At the LDA level, a (001) superlattice of rutile TiO2 and HfO2 (5 and 1 cation planes in turn, stress-free, space group C2/m, the ideal rutile cell's axes a ≤ b) (remark: not checked against measurements; the rutile cell can't hold a distortion that may lower it) shows a unit-cell edge length a of 4.594 Å, a lattice constant b of 4.594 Å, a length of lattice vector c of 2.969 Å, a V$_{cell}$/Z of 31.33 Å³ and a maximum deviation of the cell angles from 90° of 0.4 °. According to LDA, rock salt GaN with Y on 4.17% of the cation sites (stress-free, one quasi-random Ga46Y2N48 cell) (remark: not checked against measurements) has a unit-cell edge length a of 4.217 Å.